Simulation summary

Compound, Space group, System, Theory, Remark, Result
sodalite-type Mg₄P₆N₁₂S, -, substitutional carbon on the nitrogen site, r²SCAN with HSE06 band edges, -, N_unpaired (q = +1) 2; N_unpaired (q = 0) 1; N_unpaired (q = -1) 0.00
orthorhombic Ga₂BaSe₄, "Cccm, no. 66", substitutional lanthanum on the barium site, r²SCAN+rVV10 with HSE06 band edges, further charges may be stable, N_unpaired (q = +1) 0.00; N_unpaired (q = 0) 1
orthorhombic AgYBaSe₃, "Cmcm, no. 63", substitutional zirconium on the yttrium site, r²SCAN+rVV10 with HSE06 band edges, further charges may be stable, N_unpaired (q = +1) 0.00; N_unpaired (q = 0) 1
SrSnS3, Pnma, Sn vacancy, r²SCAN with HSE06 band edges, -, N_unpaired (q = +3) 1; N_unpaired (q = +2) 0.00; N_unpaired (q = 0) 0.00; N_unpaired (q = -2) 0.00
Cs2Te2, Pbam, F on Te's site, r²SCAN+rVV10 with HSE06 band edges, -, N_unpaired (q = +1) 0.00; N_unpaired (q = 0) 1; N_unpaired (q = -1) 0.00
trigonal YTbRb₂O₄, "P3̄m1, no. 164", substitutional vanadium on the yttrium site, r²SCAN with HSE06 band edges, -, N_unpaired (q = +2) 0.00; N_unpaired (q = +1) 1; N_unpaired (q = 0) 2; N_unpaired (q = -1) 3